Calculated properties

V$_3$B$_2$ (vanadium boride) [P4/mbm], crystal structure from r2SCAN by HSE → ballistic-limit conductance per cross-sectional area, current crossing the (001) plane 0.654 ×10¹⁵ S/m², ballistic-limit conductance per cross-sectional area, current crossing the (100) plane 0.437 ×10¹⁵ S/m², ballistic-limit conductance per cross-sectional area, current crossing the (110) plane 0.426 ×10¹⁵ S/m², ballistic-limit conductance per cross-sectional area, current crossing the (101) plane 0.592 ×10¹⁵ S/m², ballistic-limit conductance per cross-sectional area, current crossing the (111) plane 0.550 ×10¹⁵ S/m²